DFT results

| Crystal | Symmetry | Functional | Result |
|---|---|---|---|
| rhombohedral K₄NiF₆ | R3̄c | r2SCAN+U | magnetic moment at the Ni site 1.75 μB; magnetic moment at the F site 0.03 μB |
| Bi2Rh2O7 | Fd-3m | r²SCAN | magnetic moment at the Rh site 0.07 μB |
| monoclinic TlFeCrF₆ | Cc | r2SCAN+U | magnetic moment at the Fe site 3.49 μB; magnetic moment at the Cr site 2.41 μB |
| cubic Tl₂CrCl₆ | Fm3̄m | r2SCAN+U+rVV10 | magnetic moment at the Tl site -0.09 μB; magnetic moment at the Cr site 2.45 μB; magnetic moment at the Cl site -0.08 μB |